At the PBEsol level, MgBaNF (space group P4/nmm) shows a shear modulus (Hill average) of 22.66 GPa, a Young's modulus (Hill average) of 61.03 GPa, an elastic constant C11 of 136.0 GPa, an elastic constant C12 of 22.97 GPa and an elastic constant C13 of 38.77 GPa.
At the PET-OMAD-S (machine-learned potential) level, Hg<sub>2</sub>MgS<sub>3</sub> (space group Immm) shows a shear modulus (Hill average) of 21.85 GPa, a Young's modulus (Hill average) of 59.55 GPa, a Poisson's ratio (Hill average) of 0.363, a longitudinal speed of sound in a polycrystal of 3.696 km/s, a transverse speed of sound in a polycrystal of 1.716 km/s and an elastic Debye temperature of 213.9 K.
According to MACE-MPA-0+D3(BJ) (machine-learned potential), Na<sub>2</sub>RbOCl (space group P4/mbm) (remark: doubtful) has a shear modulus (Hill average) of 23.05 GPa, a Young's modulus (Hill average) of 57.36 GPa, a highest zone-centre vibration of the computed cell of 361.8 cm⁻¹, a Poisson's ratio (Hill average) of 0.244, a longitudinal speed of sound in a polycrystal of 5.095 km/s and a transverse speed of sound in a polycrystal of 2.963 km/s.
At the BEEF-vdW level, RbKAuSb (space group P21/m) shows a shear modulus (Hill average) of 6.88 GPa, a Young's modulus (Hill average) of 17.97 GPa, a Poisson's ratio (Hill average) of 0.305, a longitudinal speed of sound in a polycrystal of 2.263 km/s and a transverse speed of sound in a polycrystal of 1.198 km/s.
According to LDA, Mg<sub>2</sub>SCl<sub>2</sub> (space group R-3m) has a shear modulus (Hill average) of 25.12 GPa, a Young's modulus (Hill average) of 62.83 GPa, an elastic constant C11 of 102.5 GPa, an elastic constant C12 of 27.22 GPa and an elastic constant C13 of 20.44 GPa.
At the PBEsol level, KCsSeF<sub>6</sub> (space group P312) shows a shear modulus (Hill average) of 6.37 GPa, a Young's modulus (Hill average) of 16.92 GPa, an elastic constant C11 of 31.91 GPa, an elastic constant C12 of 20.17 GPa and an elastic constant C13 of 10.67 GPa.
At the MACE-MPA-0 (machine-learned potential) level, Ag<sub>3</sub>SbTe<sub>4</sub> (space group I-42m) shows a shear modulus (Hill average) of 7.69 GPa, a Young's modulus (Hill average) of 21.51 GPa, an elastic constant C11 of 41.74 GPa, an elastic constant C12 of 32.98 GPa, an elastic constant C13 of 32.41 GPa and an elastic constant C33 of 38.96 GPa.
At the MACE-MPA-0 (machine-learned potential) level, Ti4ZnC2P (space group P-6m2) shows a shear modulus (Hill average) of 88.93 GPa, a Young's modulus (Hill average) of 225.8 GPa, an elastic constant C11 of 288.1 GPa, an elastic constant C12 of 109.4 GPa, an elastic constant C13 of 109.6 GPa and an elastic constant C33 of 242.0 GPa.
According to PET-MAD-S 1.6 (machine-learned potential), Cu2ZnPbO4 (space group C2/m) has a shear modulus (Hill average) of 34.38 GPa, a Young's modulus (Hill average) of 94.20 GPa, a Poisson's ratio (Hill average) of 0.370, a longitudinal speed of sound in a polycrystal of 4.813 km/s, a transverse speed of sound in a polycrystal of 2.186 km/s and an elastic Debye temperature of 309.1 K.
At the PET-OMAD-S+D3(BJ) (machine-learned potential) level, Sc2SiGeSe6 (space group R3) shows a shear modulus (Hill average) of 27.47 GPa, a Young's modulus (Hill average) of 67.37 GPa, a highest zone-centre vibration of the computed cell of 454.0 cm⁻¹, an energy of mixing from ScSiSe3 and ScGeSe3 in the R-3 structure of 1.137 meV/atom and a Poisson's ratio (Hill average) of 0.226.
At the PBEsol level, NaAgTl2S2Se2 (space group C2) shows a shear modulus (Hill average) of 9.74 GPa, a Young's modulus (Hill average) of 26.90 GPa, a highest zone-centre vibration of the computed cell of 269.7 cm⁻¹, a Poisson's ratio (Hill average) of 0.381, a longitudinal speed of sound in a polycrystal of 2.983 km/s and a transverse speed of sound in a polycrystal of 1.310 km/s.
At the MACE-MPA-0 (machine-learned potential) level, Be<sub>2</sub>Cd<sub>3</sub>S<sub>4</sub>Se (space group R3m) shows a shear modulus (Hill average) of 16.53 GPa, a Young's modulus (Hill average) of 45.34 GPa, an elastic constant C11 of 76.97 GPa, an elastic constant C12 of 44.31 GPa, an elastic constant C13 of 41.54 GPa and an elastic constant C33 of 133.8 GPa.
According to PBEsol, Al<sub>2</sub>In<sub>4</sub>PSb<sub>5</sub> (space group P3m1) has a shear modulus (Hill average) of 22.93 GPa, a Young's modulus (Hill average) of 59.42 GPa, an elastic constant C11 of 80.94 GPa, an elastic constant C12 of 36.22 GPa, an elastic constant C13 of 25.95 GPa and an elastic constant C33 of 99.01 GPa.
At the MACE-MPA-0 (machine-learned potential) level, Sn<sub>2</sub>NiRuNb<sub>2</sub> (space group I-42d) shows a shear modulus (Hill average) of 64.79 GPa, a Young's modulus (Hill average) of 173.2 GPa, an elastic constant C11 of 263.6 GPa, an elastic constant C12 of 132.8 GPa, an elastic constant C13 of 132.2 GPa and an elastic constant C33 of 264.1 GPa.
At the PBEsol level, B<sub>5</sub>P<sub>4</sub>Sb (space group Imm2) shows a shear modulus (Hill average) of 141.1 GPa, a Young's modulus (Hill average) of 323.9 GPa, a Poisson's ratio (Hill average) of 0.148, a Vickers hardness (empirical estimate) of 21.31 GPa and a longitudinal speed of sound in a polycrystal of 9.302 km/s.
At the MACE-MPA-0 (machine-learned potential) level, BaLaNiO4 (space group I4mm) shows a shear modulus (Hill average) of 48.60 GPa, a Young's modulus (Hill average) of 125.3 GPa, an elastic constant C11 of 199.4 GPa, an elastic constant C12 of 62.79 GPa, an elastic constant C13 of 78.90 GPa and an elastic constant C33 of 100.4 GPa.
At the PET-OMat-S+D3(BJ) (machine-learned potential) level, Bi<sub>2</sub>Rh<sub>2</sub>SeS (space group P2<sub>1</sub>) shows a shear modulus (Hill average) of 55.62 GPa, a Young's modulus (Hill average) of 144.3 GPa, a highest zone-centre vibration of the computed cell of 294.3 cm⁻¹, an energy of mixing from RhBiSe and RhBiS in the P213 structure of 9.350 meV/atom, a Poisson's ratio (Hill average) of 0.297 and a longitudinal speed of sound in a polycrystal of 4.362 km/s.
According to MACE-MPA-0 (machine-learned potential), ZrPdGe (space group P-62m) has a shear modulus (Hill average) of 68.89 GPa, a Young's modulus (Hill average) of 177.8 GPa, an elastic constant C11 of 212.1 GPa, an elastic constant C12 of 90.95 GPa, an elastic constant C13 of 116.4 GPa and an elastic constant C33 of 200.5 GPa.
At the EAM (force field) level, Al<sub>3</sub>AgCu<sub>2</sub> (space group P4/mmm) (remark: doubtful: it relaxed to a cell whose proportions differ from the given one's by over 8%) shows a shear modulus (Hill average) of 34.06 GPa, a Young's modulus (Hill average) of 92.34 GPa, an elastic constant C11 of 175.2 GPa, an elastic constant C12 of 69.14 GPa, an elastic constant C13 of 90.37 GPa and an elastic constant C33 of 118.2 GPa.
At the PET-MAD-S 1.6 (machine-learned potential) level, CSi<sub>2</sub>Ge<sub>2</sub> (space group Cm) shows a shear modulus (Hill average) of 71.85 GPa, a Young's modulus (Hill average) of 176.3 GPa, a Poisson's ratio (Hill average) of 0.227, a Vickers hardness (empirical estimate) of 10.85 GPa, a longitudinal speed of sound in a polycrystal of 6.918 km/s and a transverse speed of sound in a polycrystal of 4.113 km/s.
At the PET-OMAD-S (machine-learned potential) level, AgAuCaSr (space group Amm2) shows a shear modulus (Hill average) of 19.76 GPa, a Young's modulus (Hill average) of 50.62 GPa, a Poisson's ratio (Hill average) of 0.281, a longitudinal speed of sound in a polycrystal of 3.128 km/s, a transverse speed of sound in a polycrystal of 1.726 km/s and an elastic Debye temperature of 190.7 K.
At the SevenNet-l3i5 (machine-learned potential) level, CoZrGe<sub>2</sub>Si<sub>2</sub> (space group R3m) shows a shear modulus (Hill average) of 39.15 GPa, a Young's modulus (Hill average) of 106.4 GPa, an elastic constant C11 of 156.9 GPa, an elastic constant C12 of 108.3 GPa, an elastic constant C13 of 97.26 GPa and an elastic constant C33 of 223.7 GPa.
According to PET-MAD-S 1.6 (machine-learned potential), SnGe<sub>3</sub>Si<sub>8</sub> (space group P3m1) has a shear modulus (Hill average) of 46.28 GPa, a Young's modulus (Hill average) of 115.7 GPa, an elastic constant C11 of 143.9 GPa, an elastic constant C12 of 47.24 GPa, an elastic constant C13 of 38.08 GPa and an elastic constant C33 of 161.3 GPa.
According to PET-OMAD-S (machine-learned potential), GeSi9 (space group Imm2) has a shear modulus (Hill average) of 49.35 GPa, a Young's modulus (Hill average) of 124.2 GPa, a Poisson's ratio (Hill average) of 0.258, a Vickers hardness (empirical estimate) of 7.452 GPa, a longitudinal speed of sound in a polycrystal of 7.534 km/s and a transverse speed of sound in a polycrystal of 4.302 km/s.